PtIn₂Se₅ (#80) by r2SCAN+rVV10 => formation enthalpy -0.56 eV per atom
AlBSF₄ (#14) by r2SCAN+rVV10 => calculated Eg (direct) 3.86 eV